Calculated properties

Q: What does r2SCAN on HSE06 geometries give for the C-Ge pair (C_{Si}–Ge_{Si}) in alpha-quartz SiO₂ (charge -1, spin 1/2, about C1 symmetry, nucleus: O with 1 C at 1.32 Å and 1 Ge at 2.00 Å, 2.0 Å from the atom with the most spin) (remark: this charge is never the stable one; in a test radical the isotropic part was over 25% off the all-electron value)?
A: The a_iso(¹⁷O) is -145 MHz and the ¹⁷O anisotropic hfi parameter (A∥ − a)/2 is -33.3 MHz.